First-principles data

formula, system, theory, remark, SAM formation energy per molecule vs the unfunctionalized surface and gas-phase precursor (negative if exothermic) [eV]
bare Rh(111), "ordered monolayer of the phosphonic acid C12H27O3P (R-PO(OH)2 → RPO3* + H2, R = dodecyl), 3.22 molecules per nm², 1 per cell", optB88-vdW on rev-vdW-DF2 geometries, not checked against measurements, -2.20
"hydroxylated wurtzite ZnO(0001), with 5.6 bridging OH per nm²", "ordered monolayer of the silanetriol C10H7F17O3Si (O-H* + R-Si(OH)3 → O-Si(OH)2R* + H2O, R = 1H,1H,2H,2H-perfluorodecyl), 2.77 molecules per nm², 1 per cell", r2SCAN+rVV10 on rev-vdW-DF2 geometries, "not checked against measurements; the polar slab has an unscreened field; the silanes aren't cross-linked; protons moved, so the layer isn't quite the equation's product; includes a rearrangement of the surface", -2.74